Sr3Lu4O9 [R3] / r2SCAN+D3(BJ)-ATM / calculated widest gap near the Fermi level: 3.822 eV / calculated gap between filled and empty levels: 3.822 eV
Sn2Pb3S2Te3 [Cm, no. 8], Al_Sn center (next to 3 S and 3 Te), 1 out of 6 / HSE06 (remark: doubtful: it includes the strain energy of another functional's geometry) / substitution energy: -0.03 eV